Calculated properties

crystal, case, method, remark, "infrared intensity (per cell, summed over both in-plane directions) [km/mol]"
a-SiO2 surface at a coverage of 4.1 OH/nm², "band of the scissor of CH2 bonded to two C (mixed with the antisymmetric deformation of CH3 bonded to C; one mode per cell) at the reacting site before the step O-H* + O-Si(nPr)Cl2* → (O)2Si(nPr)Cl* + HCl (earlier: Si(nPr)Cl3 binds at O-H and loses Cl as HCl), simulation cell of 1.5 nm²", DFT-PBEsol, "not checked against measurements; one small patch, and a learned potential made the glass; rough, from few k-points", 1.4